Simulation summary

Cd2S3SeZn2 in P3m1, under biaxial strain of +1% in the (0001) plane
functional: Stillinger-Weber (force field)
remark: without LO-TO splitting
highest zone-center phonon frequency: 441 cm⁻¹